1. monoclinic FeAu3O6 (C2/m): HSE06 hybrid DFT calculated least direct gap 2.43 eV, calculated band gap with spin-orbit coupling 2.35 eV
2. trigonal LiTlTcCl6 (P-31c): HSE06 hybrid DFT calculated least direct gap 2.61 eV